First-principles data

Crystal & Symmetry & System & Method & Theoretical bandgap energy [eV] \\
\hline
Al$_3$BN$_3$Sb & P3m1 & - & r2SCAN+SOC & 0.00 \\
SrMg2Ti2O7 & Imm2 & -3% uniaxial strain along [100] & HSE06 & 3.91 \\
BaCa$_2$I$_6$ & P$\bar{3}$1m & - & HSE06 & 4.93 \\
NbW$_5$Ta$_2$ & I4/mmm & on the lattice of NbW5Mo2 & HSE06 & 0.00 \\
Li$_3$LaP$_2$ & P$\bar{3}$m1 & - & HSE06 & 1.01 \\
RbK₂ScCl₆ & R-3 & under uniaxial strain of +1% in the [11-20] direction & DD-PBE0 & 8.18 \\
LaPdMnGe$_2$ & I$\bar{4}$m2 & +1% biaxial strain in the (110) plane & AM05+SOC & 0.00 \\
GaIn$_4$As$_3$N$_2$ & Imm2 & - & PBEsol & 0.00 \\